fluorinated monoclinic ZrO2(-111), with 18.0 F per nm², etch step *ZrF4 + *O + HF(g) + HF(g) → *ZrF4-F + *O-H + HF(g) (HF splitting its H-F bond over ZrF4 and O, with a second HF as the proton's relay), at a site with one Zr that starts bonded to O at 1.97, O at 1.99, O at 2.24, F at 2.02, F at 2.07, F at 2.16 and F at 2.36 Å, 1.33 nm² cell | r²SCAN+rVV10 (remark: the surface is metastable, as it has a lower form) | Zr-F distance at the transition state (a bond that the reaction forms) 2.07 Å | F-H distance at the transition state (a bond that the reaction forms) 1.04 Å | O-H distance at the transition state (a bond that the reaction forms) 1.15 Å | F-H distance at the transition state (a bond that the reaction breaks, shorter of two) 1.23 Å | F-H distance at the transition state (a bond that the reaction breaks, longer of two) 1.29 Å | TS imag. freq. (lower limit) 432 cm^-1